DFT results

Task: estimate the r2SCAN result for Y2IrZnC (No. 123).
Answer: field gradient Vzz (Y) -13.5 ×10²¹ V/m², field gradient's asymmetry (Y) 0.76, field gradient Vzz (Zn) -3.57 ×10²¹ V/m², field gradient's asymmetry (Zn) 0.00, quadrupole coupling size (Zn) 10.5 MHz and highest NQR line (Zn) 3.16 MHz

Task: estimate the r2SCAN result for Co4As3S5 (R3).
Answer: field gradient Vzz (As) 25.3 ×10²¹ V/m², field gradient's asymmetry (As) 0.06, quadrupole coupling size (As) 190 MHz and highest NQR line (As) 95.1 MHz

Task: estimate the r2SCAN result for La2NiGe (No. 62).
Answer: field gradient Vzz (Ni) 10.9 ×10²¹ V/m², field gradient's asymmetry (Ni) 0.02, quadrupole coupling size (Ni) 42.9 MHz, highest NQR line (Ni) 21.4 MHz, field gradient Vzz (Ge) 2.47 ×10²¹ V/m² and field gradient's asymmetry (Ge) 0.02

Task: estimate the r2SCAN result for BiFeIO6 (No. 163).
Answer: field gradient Vzz (I) 0.41 ×10²¹ V/m², field gradient's asymmetry (I) 0.00, quadrupole coupling size (I) 6.81 MHz, highest NQR line (I) 2.04 MHz, field gradient Vzz (O) 11.8 ×10²¹ V/m² and field gradient's asymmetry (O) 0.62

Q: What does r2SCAN+rVV10 give for CsAuSe2S (C2/c)?
A: The field gradient Vzz (S) is -25.8 ×10²¹ V/m², the field gradient's asymmetry (S) is 0.44, the quadrupole coupling size (S) is 43.3 MHz and the highest NQR line (S) is 22.4 MHz.

Task: estimate the r2SCAN result for VPt8 (No. 139).
Answer: field gradient Vzz (V) -1.13 ×10²¹ V/m², field gradient's asymmetry (V) 0.00, quadrupole coupling size (V) 1.42 MHz and highest NQR line (V) 0.305 MHz

Task: estimate the r2SCAN+U result for Cs2CaU2O7 (I4/mmm).
Answer: field gradient Vzz (Cs) 4.13 ×10²¹ V/m², field gradient's asymmetry (Cs) 0.00, quadrupole coupling size (Cs) 0.342 MHz, highest NQR line (Cs) 0.073 MHz, field gradient Vzz (Ca) -0.095 ×10²¹ V/m² and field gradient's asymmetry (Ca) 0.00

Task: estimate the r2SCAN result for ScGaO3 (No. 148).
Answer: field gradient Vzz (Sc) 1.93 ×10²¹ V/m², field gradient's asymmetry (Sc) 0.00, quadrupole coupling size (Sc) 10.3 MHz, highest NQR line (Sc) 2.20 MHz, field gradient Vzz (Ga) 2.24 ×10²¹ V/m² and field gradient's asymmetry (Ga) 0.00

Task: estimate the r2SCAN result for Ni5InGa2 (No. 139).
Answer: field gradient Vzz (In) 1.38 ×10²¹ V/m², field gradient's asymmetry (In) 0.00, quadrupole coupling size (In) 25.8 MHz, highest NQR line (In) 4.30 MHz, field gradient Vzz (Ga) -2.35 ×10²¹ V/m² and field gradient's asymmetry (Ga) 0.00

Task: estimate the r2SCAN+rVV10 result for C14H18N4O2S2Si (C2).
Answer: field gradient Vzz (S) 19.5 ×10²¹ V/m², field gradient's asymmetry (S) 0.02, quadrupole coupling size (S) 32.7 MHz and highest NQR line (S) 16.4 MHz

Task: estimate the r2SCAN result for Sc2Ti4Ge3C3 (No. 15).
Answer: field gradient Vzz (Sc) -0.48 ×10²¹ V/m², field gradient's asymmetry (Sc) 0.38, quadrupole coupling size (Sc) 2.55 MHz and highest NQR line (Sc) 0.538 MHz

Q: What does r2SCAN give for PtSiP (Pbca)?
A: The field gradient Vzz (Si) is 6.43 ×10²¹ V/m², the field gradient's asymmetry (Si) is 0.57, the field gradient Vzz (P) is 3.09 ×10²¹ V/m² and the field gradient's asymmetry (P) is 0.94.